Calculations on the band of the rock of NH2 bonded to Si (4 modes per cell) at the reacting site before the step N-H* + Hf(MeCp)2Me(OMe) → N-Hf(MeCp)2(OMe)* + CH4 on β-Si3N4(0001) with NH2 and NH coverages of 6.0 and 6.0 nm⁻² (simulation cell of 1.5 nm²) with r²SCAN+rVV10 (remark: such values missed their lab check in r2SCAN+rVV10) yield a harmonic wavenumber of the lowest mode in the band of 854 cm-1, a highest harmonic frequency in the band of 897 cm-1, a harmonic vibrational wavenumber for light polarised along the surface normal of 885 cm-1 and a harmonic IR band position for light polarized parallel to the surface of 870 cm-1.
Calculations on HfCl4 adsorbed on a full inhibitor layer of 3-hexyne (bound by hexyne → C6H9* + ½ H2; 3.2 per nm²) on clean (0001) surface of ruthenium (supercell area of 1.57 nm²) with r²SCAN+rVV10 (remark: not checked against measurements) yield an adsorption energy for molecular (undissociated) adsorption, negative if favourable of -0.49 eV.
Calculations on the reaction O-H* + Hf(NMe2)4 → O-Hf(NMe2)3* + HNMe2 (Hf(NMe2)4 = tetrakis(dimethylamido)hafnium) at a full inhibitor layer of (dimethylamino)trimethylsilane (bound by SiMe3(NMe2) + H* → SiC3H9* + C2H7N; 2.5 per nm²) on amorphous HfO2 with 6.7 OH per 100 Å² of surface (supercell area of 1.19 nm²) with r²SCAN+rVV10 (remark: not checked against measurements; one patch of a glass that a learned potential made; the top may be a constrained point on the way into the layer) yield a TS energy relative to separated reactants of 0.73 eV, an Ea from the adsorbed state of 1.67 eV and a shift of the transition-state energy by the inhibitor, inhibited less uninhibited surface, each at its best site of 2.79 eV.
Calculations on a free pair of neutral nitrogen and osmium atoms (state: lowest found, energy reference: free atoms) with scalar-relativistic PBE0 (remark: not checked against measurements) yield a two-body interaction energy at 0.2 Å separation of 8346.3 eV, a two-body interaction energy at 0.25 Å separation of 5117.3 eV, a two-body interaction energy at 0.3 Å separation of 3332.3 eV, a two-body interaction energy at 0.35 Å separation of 2232.4 eV, a two-body interaction energy at 0.4 Å separation of 1538.8 eV and a two-body interaction energy at 0.45 Å separation of 1092.7 eV.